Formula & Symmetry & Method & Remark & Energy of formation [eV per atom] & experiment \\
\hline
intermetallic AgCu$_{4}$In$_{3}$ & No. 156 & TM & doubtful: it includes the strain energy of another functional's geometry & 0.22 & - \\
Zr5Pt3 & P-4m2 & PBEsol & - & -0.76 & - \\
NbWHf2Te8 & Pmm2 & PET-OMat-S (machine-learned potential) & doubtful: it includes the strain energy of another functional's geometry & -0.45 & - \\
Li2MgSnSe4 & I-4 & AM05 & doubtful: it includes the strain energy of another functional's geometry & -0.91 & - \\
intermetallic ZrVFe$_{3}$Co & No. 160 & r2SCAN & doubtful: it includes the strain energy of another functional's geometry & 0.00 & - \\
intermetallic Sr$_{2}$HfPt$_{4}$Ga$_{3}$ & No. 115 & LDA & - & -0.87 & - \\
tetragonal Ag1 Au1 B2 S4 & I$\bar{4}$, #82 & LDA & doubtful: it includes the strain energy of another functional's geometry & -0.28 & - \\
ordered BeS$_{0.2}$Te$_{0.8}$ & No. 44 & PBEsol & - & -0.45 & - \\
intermetallic Ti$_{3}$Ir & No. 123 & LDA & doubtful: it includes the strain energy of another functional's geometry & -0.52 & - \\
thallium molybdenum sulfide (Tl$_{4}$MoS$_{4}$) & No. 215 & MACE-MPA-0 (machine-learned potential) & - & -0.35 & - \\
ordered AgGaSe$_{0.25}$S$_{0.25}$Te$_{1.5}$ & No. 6 & LDA & doubtful: it includes the strain energy of another functional's geometry & -0.13 & - \\
rubidium beryllium phosphide (RbBeP) & No. 194 & r2SCAN & - & -0.50 & - \\
tin telluride (SnTe) & No. 221 & PET-MAD-S 1.6 (machine-learned potential) & - & 0.04 & SnTe (cubic, Fm-3m): formation enthalpy = -61.1 kJ/mol \\
intermetallic YScZr$_{6}$Cu$_{4}$ & No. 107 & r2SCAN+SOC & - & -0.10 & - \\
gold aluminum sulfide (AuAlS$_{2}$) & No. 122 & r2SCAN & - & -0.73 & - \\
iridium gallium germanide (Ir$_{2}$Ga$_{2}$Ge) & No. 164 & AM05 & doubtful: it includes the strain energy of another functional's geometry & -0.32 & - \\